Crystal  Case  Theory  Remark  Defect-induced initial-state Si 2p binding-energy shift averaged over 2 atoms 3.9 Å from the defect center [eV]
SiO2/Si(001) under 1.5% biaxial compressive strain  Si dangling bond (backed by two Si and one O) (charge 0; spin moment 1 μB; 0.8 Å into the Si from the interface; nearest its centre are Si at 0.0 Å, O at 1.6 Å and Si at 2.3 Å) in a stack  PBEsol on HSE06 geometries  atoms' shifts narrowly missed their lab check; one small model of the interface  0.03